Calculated properties

We ran HSE06 on r2SCAN geometries on an O atom (bonded to 1 In, 2 Ga and 1 Zn; 2.88 Å from the defect) at interstitial H (charge -1; as a hydroxyl; nearest metals Ga at 2.2 Å, Ga at 2.3 Å, Ga at 2.6 Å, Zn at 2.7 Å and Ga at 2.8 Å) in amorphous InGaZnO4 cooled from the melt at 270 K/ps (remark: such values missed their lab check; a learned potential made the glass; metals trap two of the electrons, and in HSE06 such forms are almost never as stable as charge +1; includes a lasting rearrangement of the glass) and found that its ¹⁷O quadrupole coupling constant (C_Q) is -3.66 MHz.